Calculations on hexagonal Ir2Zn3Sn2 (P63/mmc) with r2SCAN yield an iridium 5d occupation number per atom of 8.4, an E_F-referenced center of mass of the occupied Ir 5d partial DOS of -2.69 eV, a zinc 3d occupation number per atom of 10, an E_F-referenced center of mass of the occupied Zn 3d partial DOS of -7.45 eV, a tin 5s occupation number per atom of 1.5 and an E_F-referenced center of mass of the occupied Sn 5s partial DOS of -7.78 eV.
Calculations on 2H-copper indium oxide with r2SCAN yield a copper 3d occupation number per atom of 9.6, a normalized first moment of the occupied Cu 3d projected density of states about the VBM of -1.19 eV, an indium 5s occupation number per atom of 0.6, a normalized first moment of the occupied In 5s projected density of states about the VBM of -6.63 eV, an indium 5p occupation number per atom of 0.8 and a normalized first moment of the occupied In 5p projected density of states about the VBM of -4.81 eV.
Calculations on tetragonal K4Ru2OBr10 (I4/mmm) with r2SCAN+rVV10 yield a bromine 4p occupation number per atom of 5.4 and a normalized first moment of the occupied Br 4p projected density of states about the VBM of -1.92 eV.
Calculations on monoclinic Pr2(HPO3)3·H2O (P21/c) with r2SCAN yield a praseodymium 5d occupation number per atom of 1.1, a normalized first moment of the occupied Pr 5d projected density of states about the VBM of -2.99 eV, a hydrogen 1s occupation number per atom of 0.8, a normalized first moment of the occupied H 1s projected density of states about the VBM of -4.22 eV, a phosphorus 3p occupation number per atom of 1.4 and a normalized first moment of the occupied P 3p projected density of states about the VBM of -4.82 eV.
Calculations on tetragonal Fe2ZnGa (P4/mmm) with r2SCAN yield a gallium 4p occupation number per atom of 3.0 and an E_F-referenced center of mass of the occupied Ga 4p partial DOS of -3.85 eV.
Calculations on K2TlBiF6 (R3) with r2SCAN yield a potassium 3p occupation number per atom of 6.0, a normalized first moment of the occupied K 3p projected density of states about the VBM of -11.36 eV, a thallium 6s occupation number per atom of 1.9, a normalized first moment of the occupied Tl 6s projected density of states about the VBM of -2.41 eV, a thallium 6p occupation number per atom of 0.4 and a normalized first moment of the occupied Tl 6p projected density of states about the VBM of -3.04 eV.
Calculations on YCuAl3 (I4mm) with r2SCAN yield an yttrium 4d occupation number per atom of 2.2, an E_F-referenced center of mass of the occupied Y 4d partial DOS of -2.16 eV, a copper 3d occupation number per atom of 9.7, an E_F-referenced center of mass of the occupied Cu 3d partial DOS of -3.92 eV, an aluminum 3p occupation number per atom of 2.3 and an E_F-referenced center of mass of the occupied Al 3p partial DOS of -3.27 eV.
Calculations on Hf2GeSi (P21/m) with r2SCAN yield a silicon 3p occupation number per atom of 2.9 and an E_F-referenced center of mass of the occupied Si 3p partial DOS of -4.16 eV.